Simulation summary

* Sc2GeTe (space group R-3m), neutral Sc-on-Ge antisite, 28-atom cell: r²SCAN average outward relaxation of the first-neighbor shell around the defect 0.325 Å, maximum host-atom displacement 0.748 Å
* ordered In0.125Ga0.5Al0.375N (space group P3m1), neutral vacancy on the N sublattice (site 8 of 8), 48 atoms per supercell: r²SCAN average outward relaxation of the first-neighbor shell around the defect 0.054 Å, maximum host-atom displacement 0.139 Å
* BaB2SiSe6 (space group P1), neutral vacancy on the Se sublattice (site 4 of 6), 30 atoms per supercell: r²SCAN average outward relaxation of the first-neighbor shell around the defect -0.397 Å, maximum host-atom displacement 0.620 Å
* YHBrI (space group R3m), neutral vacancy on the I sublattice, 28 atoms per supercell: r2SCAN+D3(BJ) average outward relaxation of the first-neighbor shell around the defect -0.027 Å, maximum host-atom displacement 0.099 Å
* Na2AgSbBr6 (space group R3), neutral Ag on the Na site (site 2 of 2), 40 atoms per supercell: r²SCAN average outward relaxation of the first-neighbor shell around the defect -0.068 Å, maximum host-atom displacement 0.109 Å
* ordered Mg0.5Zn0.5O (space group P63mc), neutral vacancy on the Mg sublattice, 32 atoms per supercell: r²SCAN average outward relaxation of the first-neighbor shell around the defect 0.222 Å, maximum host-atom displacement 0.269 Å
* V7Ni (space group Im-3m), neutral Ni vacancy, 32-atom cell: r²SCAN average outward relaxation of the first-neighbor shell around the defect -0.175 Å, maximum host-atom displacement 0.175 Å
* Hf2TiV2Se10 (space group P-3m1), neutral Ti-on-Hf antisite, 45-atom cell: rVV10 average outward relaxation of the first-neighbor shell around the defect -0.074 Å, maximum host-atom displacement 0.076 Å
* Ca2Pt4Al3Si (space group P-4m2), neutral vacancy on the Ca sublattice, 30 atoms per supercell: r²SCAN average outward relaxation of the first-neighbor shell around the defect -0.017 Å, maximum host-atom displacement 0.093 Å
* ordered Ta0.5Nb0.5C (space group P2/m), neutral vacancy on the Nb sublattice (site 2 of 2), 24 atoms per supercell: r²SCAN average outward relaxation of the first-neighbor shell around the defect 0.043 Å, maximum host-atom displacement 0.087 Å
* MgSc2Pd4Sn (space group R-3m), neutral Sc on the Pd site (next to 3 Mg, 6 Pd, 4 Sc and 1 Sn), 32 atoms per supercell: r²SCAN average outward relaxation of the first-neighbor shell around the defect 0.022 Å, maximum host-atom displacement 0.267 Å
* SrRh2P2 (space group I4/mmm), neutral P on the Rh site, 25 atoms per supercell: r²SCAN average outward relaxation of the first-neighbor shell around the defect 0.001 Å, maximum host-atom displacement 0.493 Å
* MgLaSi2 (space group I41/amd), neutral Mg vacancy, 32-atom cell: r²SCAN average outward relaxation of the first-neighbor shell around the defect -0.024 Å, maximum host-atom displacement 0.052 Å
* CdIn2SeTe3 (space group P1), neutral In on the Se site, 35 atoms per supercell: r²SCAN average outward relaxation of the first-neighbor shell around the defect 0.132 Å, maximum host-atom displacement 0.387 Å
* ordered Hf0.8Zr0.2C (space group I4/mmm), neutral vacancy on the Hf sublattice (site 2 of 2), 50 atoms per supercell: r²SCAN average outward relaxation of the first-neighbor shell around the defect 0.115 Å, maximum host-atom displacement 0.120 Å
* B2 ZrCo (space group Pm-3m), neutral Zr-on-Co antisite, 32-atom cell: r²SCAN (remark: not the ground state) average outward relaxation of the first-neighbor shell around the defect 0.082 Å, maximum host-atom displacement 0.082 Å
* ordered Mg0.375Zn0.625O (space group Pm), neutral vacancy on the O sublattice (site 4 of 8), 32 atoms per supercell: r²SCAN average outward relaxation of the first-neighbor shell around the defect -0.172 Å, maximum host-atom displacement 0.254 Å
* CaMg5La2 (space group C2/m), neutral vacancy on the La sublattice, 32 atoms per supercell: r²SCAN average outward relaxation of the first-neighbor shell around the defect -0.086 Å, maximum host-atom displacement 0.262 Å
* Ba3NiSb2O9 (space group P-3m1), neutral Ni-on-Sb antisite, 30-atom cell: r²SCAN average outward relaxation of the first-neighbor shell around the defect 0.008 Å, maximum host-atom displacement 0.131 Å
* ScRuGa5 (space group P4/mmm), neutral Ga-on-Sc antisite, 28-atom cell: r²SCAN average outward relaxation of the first-neighbor shell around the defect -0.007 Å, maximum host-atom displacement 0.116 Å
* Ru5Rh7 (space group P2/m), neutral vacancy on the Ru sublattice (next to 6 Rh and 6 Ru), 24 atoms per supercell: r²SCAN average outward relaxation of the first-neighbor shell around the defect -0.034 Å, maximum host-atom displacement 0.046 Å
* KNa2YCl6 (space group R3), neutral vacancy on the Na sublattice (site 1 of 2), 30 atoms per supercell: r²SCAN average outward relaxation of the first-neighbor shell around the defect 0.051 Å, maximum host-atom displacement 1.571 Å
* HfTi3N (space group Pmn21), neutral Ti vacancy (13-fold site), 30-atom cell: r²SCAN average outward relaxation of the first-neighbor shell around the defect 0.114 Å, maximum host-atom displacement 0.170 Å
* In6AsSb5 (space group Amm2), neutral Sb-on-In antisite (site 2 of 4), 24-atom cell: GGA-PBEsol average outward relaxation of the first-neighbor shell around the defect 0.051 Å, maximum host-atom displacement 0.511 Å
* TiNbWAl (space group F-43m), neutral W on the Nb site, 32 atoms per supercell: r²SCAN average outward relaxation of the first-neighbor shell around the defect -0.043 Å, maximum host-atom displacement 0.049 Å
* Y2RuCoSi2 (space group P-4m2), neutral Y vacancy, 24-atom cell: r²SCAN average outward relaxation of the first-neighbor shell around the defect -0.011 Å, maximum host-atom displacement 0.100 Å
* TiSnS4 (space group P3m1), neutral S on the Sn site (site 2 of 2), 36 atoms per supercell: r2SCAN+D3(BJ) average outward relaxation of the first-neighbor shell around the defect -0.108 Å, maximum host-atom displacement 0.112 Å
* ordered CuIn0.5Al0.5S0.5Se1.5 (space group P1), neutral Cu on the Al site, 40 atoms per supercell: r²SCAN average outward relaxation of the first-neighbor shell around the defect -0.004 Å, maximum host-atom displacement 0.079 Å
* In3Ga2Al3As8 (space group Cm), neutral In vacancy (site 2 of 3), 48-atom cell: r²SCAN average outward relaxation of the first-neighbor shell around the defect -0.364 Å, maximum host-atom displacement 0.422 Å
* LaRu2Sb2 (space group P4/nmm), neutral vacancy on the La sublattice, 30 atoms per supercell: r²SCAN average outward relaxation of the first-neighbor shell around the defect -0.005 Å, maximum host-atom displacement 0.037 Å
* Ba3InSe4Cl (space group I4/mcm), neutral vacancy on the Ba sublattice (9-fold site), 36 atoms per supercell: r²SCAN average outward relaxation of the first-neighbor shell around the defect 0.069 Å, maximum host-atom displacement 0.230 Å
* LiLa2FeO6 (space group R-3), neutral Fe on the La site, 40 atoms per supercell: r²SCAN (remark: not the ground state) average outward relaxation of the first-neighbor shell around the defect -0.109 Å, maximum host-atom displacement 0.499 Å